We ran HSE on CsInTe₂ (space group I4̄m2, tetragonal) (carriers: both) and found that its minimum vertical separation between the two lowest conduction bands near the CBM (HSE06, up to 5 eV) is 1.35 eV, its smallest principal hole effective mass (HSE06) is 0.68 mₑ, its m_h* in the heaviest direction (HSE06) is 4.19 mₑ, its assured hole DOS mass m_dh calculated with the HSE06 hybrid functional is 0.91 mₑ, its HSE06 hole complexity factor is 1.0 and its assured hole Fermi surface complexity factor (HSE06) is 1.0.
When PtS (space group P4₂/mmc, tetragonal) is calculated with HSE, the minimum vertical separation between the two lowest conduction bands near the CBM (HSE06, up to 5 eV) is 1.56 eV and the limited density-of-states mass m_d for electrons with the HSE06 hybrid functional is 0.96 mₑ.